Simulation summary

TaAs (tantalum arsenide) (space group I4<sub>1</sub>md, tetragonal) was studied in RPA@r²SCAN, where its formation energy equals -0.64 eV/atom.

Within r2SCAN meta-GGA, OsRuAl4 (space group Pmc21) (1 + 1 superlattice) is found to have a mean distance from Os to its 10 nearest neighbours of 2.640 Å.

Within MS-PBEl, TiNbMoRu<sub>4</sub>Ag (space group P4/mmm, tetragonal) (superlattice period 1 + 1) is found to have a formation energy of -0.12 eV/atom.

HfTiN (space group P2/m) was studied in SG4 (remark: doubtful: it includes the strain energy of another functional's geometry), where its formation energy equals -1.35 eV/atom.

CaLaTeSe (space group P4mm) (2 + 2 superlattice) was studied in vdW-DF-cx, where its density of states within about 0.4 eV of the Fermi level equals 0.379 states/eV per atom.

Pd<sub>3</sub>Pt<sub>3</sub>Cu<sub>4</sub> (space group P2/m, monoclinic) (superlattice period 1 + 1) was studied in EAM (force field), where its shear modulus (Hill average) equals 49.80 GPa, its Young's modulus (Hill average) equals 136.3 GPa, its Poisson's ratio (Hill average) equals 0.368, its longitudinal speed of sound in a polycrystal equals 4.130 km/s, its transverse speed of sound in a polycrystal equals 1.885 km/s and its elastic Debye temperature equals 264.2 K.

hexagonal Gd2O3 (space group P-3m1) was studied in MVS, where its magnetic moment equals 2.80 μB/atom.

CoTeS (space group Pmn2<sub>1</sub>, orthorhombic) was studied in HSE06 hybrid DFT, where its density of states within about 0.4 eV of the Fermi level equals 0.172 states/eV per atom, its spin polarisation near the Fermi level equals 99.74 % and its largest spin moment on one atom equals 1.356 μB.